At the RPBE on rescaled rev-vdW-DF2 geometries level, Ni in place of one Si atom in the top plane of the Si/Ti-terminated C54-TiSi2(131) surface (axes a < b < c, Ni relaxes off the site) (remark: the same calculation in rev-vdW-DF2 missed its lab check on pure metals) shows a Ni-for-Si replacement energy (reference states: ferromagnetic solid for Ni, elemental solid for Si) of 0.70 eV and a seg. energy (ref. like site at depth 4.6 Å, negative favors this site) of -0.36 eV.

According to RPBE on rescaled rev-vdW-DF2 geometries, Si/Ti-terminated TiSi(210) with one Si atom 3.4 Å below the surface replaced by Ge (lattice constants b < c < a) (remark: the same calculation in rev-vdW-DF2 missed its lab check on pure metals) has a substitution energy E_sub (Ge on the Si site, elemental solid reference states) of 0.50 eV and a seg. energy (ref. like site at depth 5.0 Å, negative favors this site) of 0.03 eV.